Simulation summary

crystal	symmetry	system	experiment	method	result
In₂Mo₅O₁₀	P1̄	-	-	r2SCAN	crystal density 5.93 g cm⁻³; formation energy ΔEcp relative to the most competing phases 98 meV per atom; N(EF) 0.11 per eV per atom
LaCu16Zn8Ge7S31Br	Cm	-	-	B3LYP	crystal density 4.14 g cm⁻³; formation energy ΔEcp relative to the most competing phases 38 meV per atom
Ti₂CN	P4/nmm	-	-	r2SCAN	crystal density 5.16 g cm⁻³; formation energy ΔEcp relative to the most competing phases 15 meV per atom; cohesive energy (E_coh) 6.93 eV/atom; N(EF) 0.27 per eV per atom
CsGdRu4Si2As2	P4/mmm	-	-	r2SCAN	crystal density 7.20 g cm⁻³; formation energy ΔEcp relative to the most competing phases 10 meV per atom; cohesive energy (E_coh) 5.24 eV/atom; N(EF) 0.25 per eV per atom
Pm₈Al₃N₆	P2/m	-	-	r2SCAN	crystal density 6.93 g cm⁻³; formation energy ΔEcp relative to the most competing phases 51 meV per atom; N(EF) 0.25 per eV per atom
lanthanum gallium garnet (La₃Ga₅O₁₂)	Ia3̄d	-	-	r2SCAN	crystal density 6.26 g cm⁻³; formation energy ΔEcp relative to the most competing phases -1 meV per atom; cohesive energy (E_coh) 5.75 eV/atom
Zr₇Co₄ZnAs₈	P3m1	-	-	r2SCAN	crystal density 6.90 g cm⁻³; formation energy ΔEcp relative to the most competing phases 73 meV per atom; cohesive energy (E_coh) 5.05 eV/atom; N(EF) 0.30 per eV per atom
K2Si4O9	P-421m	-	K2Si4O9 (phase not stated): density = 2.335 g/cm³	r2SCAN+rVV10	crystal density 2.20 g cm⁻³; formation energy ΔEcp relative to the most competing phases 90 meV per atom; cohesive energy (E_coh) 5.94 eV/atom
Zr₂ZnN	C2/m	-	-	LDA	crystal density 7.07 g cm⁻³; formation energy ΔEcp relative to the most competing phases 139 meV per atom; N(EF) 0.58 per eV per atom
lanthanum vanadite (LaVO₃)	Pnma	-	-	HSE06	crystal density 6.56 g cm⁻³; formation energy ΔEcp relative to the most competing phases -71 meV per atom
Y7Sc4VN12	Cm	-	-	r2SCANh	crystal density 5.40 g cm⁻³; formation energy ΔEcp relative to the most competing phases 93 meV per atom
Ba₂Sr₂ZrW₃O₆N₆	R3̄m	-	-	r2SCAN+rVV10	crystal density 7.99 g cm⁻³; formation energy ΔEcp relative to the most competing phases 37 meV per atom; cohesive energy (E_coh) 6.40 eV/atom
Si₃C₅	P4̄3m	-	-	r2SCAN+rVV10	crystal density 3.28 g cm⁻³; formation energy ΔEcp relative to the most competing phases 394 meV per atom; cohesive energy (E_coh) 6.47 eV/atom
Ni₃Ge₂	P6̄m2	-	-	r2SCAN	crystal density 8.37 g cm⁻³; cohesive energy (E_coh) 4.57 eV/atom; N(EF) 0.434 per eV per atom
SrIr₂O₆	P3̄1m	-	-	r2SCAN	crystal density 7.46 g cm⁻³; cohesive energy (E_coh) 5.08 eV/atom
Zr₈Ge₈Sb₂AsTe₅	Cmm2	-	-	PBEsol	crystal density 7.62 g cm⁻³; formation energy ΔEcp relative to the most competing phases 1 meV per atom; N(EF) 0.24 per eV per atom
CoNi5Sn2	Amm2	-	-	r2SCAN	crystal density 9.67 g cm⁻³; formation energy ΔEcp relative to the most competing phases 76 meV per atom; cohesive energy (E_coh) 4.38 eV/atom; N(EF) 0.62 per eV per atom
WMo₂GeSi₅	Cmmm	-	-	r2SCAN	crystal density 7.96 g cm⁻³; formation energy ΔEcp relative to the most competing phases 27 meV per atom; cohesive energy (E_coh) 5.49 eV/atom; N(EF) 0.07 per eV per atom
Hf₁₁WN₁₆	P2	non-spin-polarized	-	r2SCANh	crystal density 13.00 g cm⁻³
GeW18S35	P3m1	-	-	vdW-DF3-opt2	crystal density 7.78 g cm⁻³; formation energy ΔEcp relative to the most competing phases 41 meV per atom
RbCdBO₃	P2₁3	-	-	r2SCAN+rVV10	crystal density 4.34 g cm⁻³; formation energy ΔEcp relative to the most competing phases 27 meV per atom; cohesive energy (E_coh) 4.90 eV/atom
K₂Sn₂O₃	C2/m	-	K2Sn2O3 (rhombohedral, R-3m): density = 3.98 g/cm³	r2SCAN	crystal density 4.11 g cm⁻³; formation energy ΔEcp relative to the most competing phases -52 meV per atom; cohesive energy (E_coh) 3.96 eV/atom
spinel zinc thioaluminate	-	-	density = 3.306 g/cm³ (spinel, calculated from lattice parameter)	r2SCAN+rVV10	crystal density 3.30 g cm⁻³; formation energy ΔEcp relative to the most competing phases -40 meV per atom; cohesive energy (E_coh) 4.28 eV/atom
Ba₂SrMgTa₂O₉	P3m1	-	-	r2SCAN	crystal density 7.36 g cm⁻³; formation energy ΔEcp relative to the most competing phases 8 meV per atom; cohesive energy (E_coh) 6.58 eV/atom